{"compound": "ZnSiSbAs", "space_group": "Cc", "method": "r2SCAN", "electron mass in the lightest direction [mₑ]": 0.21, "electron mass in the heaviest direction [mₑ]": 0.25, "density-of-states mass of the electrons [mₑ]": 0.85, "electrons' distance to the next band at their edge [eV]": 0.00, "electrons' least distance to the next band, among the states near their edge [eV]": 0.00, "distance from the electrons' edge to the other spin's [eV]": 0.00}
{"compound": "YSeI", "space_group": "Pmmn, no. 59", "method": "PBE", "electron mass in the lightest direction [mₑ]": 0.73, "electron mass in the heaviest direction [mₑ]": 19.41, "density-of-states mass of the electrons [mₑ]": 2.72, "electrons' distance to the next band at their edge [eV]": 0.31, "electrons' least distance to the next band, among the states near their edge [eV]": 0.00, "hole mass in the lightest direction [mₑ]": 0.36}
{"compound": "GeCl2", "space_group": "P2_1/c, no. 14", "method": "r2SCAN", "electron mass in the lightest direction [mₑ]": 0.24, "electron mass in the heaviest direction [mₑ]": 2.64, "density-of-states mass of the electrons [mₑ]": 1.78, "electrons' distance to the next band at their edge [eV]": 0.23, "electrons' least distance to the next band, among the states near their edge [eV]": 0.02, "hole mass in the lightest direction [mₑ]": 0.76}
{"compound": "Li2PbO2", "space_group": "P-3m1, no. 164", "method": "PBE", "electron mass in the lightest direction [mₑ]": 0.579, "electron mass in the heaviest direction [mₑ]": 0.753, "density-of-states mass of the electrons [mₑ]": 1.555, "electrons' distance to the next band at their edge [eV]": 4.03, "hole mass in the lightest direction [mₑ]": 0.615, "hole mass in the heaviest direction [mₑ]": 3.833}